DFT results

Q: What does r2SCAN give for LiMo3S6 (space group P-3m1, No. 164) (under an applied pressure of 4.5 GPa)?
A: The mean density of states in a window of roughly ±0.2 eV centred on EF is 0.501 states/eV per atom.

Q: What does LDA+SOC give for CuZr (space group Pm-3m, No. 221) (+2% biaxial strain parallel to (111), zero out-of-plane strain) (remark: doubtful: the average over energy may be far from the value at the Fermi level itself, and can even change the other way)?
A: The mean density of states in a window of roughly ±0.2 eV centred on EF is 1.412 states/eV per atom.

Task: estimate the PBE+rVV10L result for Pb2TiRuO6 (space group I4/m, No. 87).
Answer: mean density of states in a window of roughly ±0.2 eV centred on EF 0.590 states/eV per atom

Q: What does PBE give for Ni3CuSn2 (space group P-6m2, No. 187)?
A: The mean density of states in a window of roughly ±0.2 eV centred on EF is 0.476 states/eV per atom.

Task: estimate the LDA (VWN) result for a free-standing 2D crystal of BaSnSe2Te.
Answer: mean density of states in a window of roughly ±0.2 eV centred on EF 1.096 states/eV per atom

Q: What does LDA give for TaWNb (space group Amm2, No. 38)?
A: The mean density of states in a window of roughly ±0.2 eV centred on EF is 0.970 states/eV per atom.

Task: estimate the PBEsol result for beta-lithium aluminide (space group Fd-3m, No. 227) ((111)-plane biaxial strain: +2%).
Answer: mean density of states in a window of roughly ±0.2 eV centred on EF 0.181 states/eV per atom, average Fermi velocity 5.653 10⁵ m/s, energy relative to the unstrained structure 4.439 meV per atom and half-trace of the in-plane stress tensor (compression negative) 2.401 GPa

Task: estimate the WC result for CaCu5 (space group P6/mmm).
Answer: mean density of states in a window of roughly ±0.2 eV centred on EF 0.424 states/eV per atom

Task: estimate the LDA result for MoFe2B4 (space group Immm, No. 71) ((100)-plane biaxial strain: +0.75%).
Answer: mean density of states in a window of roughly ±0.2 eV centred on EF 0.556 states/eV per atom, degree of spin polarisation around EF -60.34 % and maximum spin magnetic moment on a single atom 0.713 Bohr magnetons

Task: estimate the rVV10 result for TaWMoP3 (space group Amm2).
Answer: mean density of states in a window of roughly ±0.2 eV centred on EF 0.462 states/eV per atom

Task: estimate the PBEsol result for Ba2BiSbO6 (space group P4/mmm, No. 123) (applied [001]–[110] shear of +2.4%).
Answer: mean density of states in a window of roughly ±0.2 eV centred on EF 0.149 states/eV per atom, energy relative to the unstrained structure 1.442 meV per atom and σ_shear 1.214 GPa

Task: estimate the BLYP result for FeB-type hafnium monosilicide (space group Pnma, No. 62).
Answer: mean density of states in a window of roughly ±0.2 eV centred on EF 0.225 states/eV per atom